bare α-Al2O3(1-102), ordered monolayer of the alcohol C8H18O (R-OH → RO* + H*, R = octyl, H* on a surface anion), 2.74 molecules per nm², 2 per cell
functional: rev-vdW-DF2
remark: not checked against measurements
grafting energy per molecule from the vapour onto the ungrafted surface (favourable when negative): -2.34 eV
reaction energy per unit area relative to the uncoated surface and gas-phase molecules (negative = favorable): -6.4 eV/nm²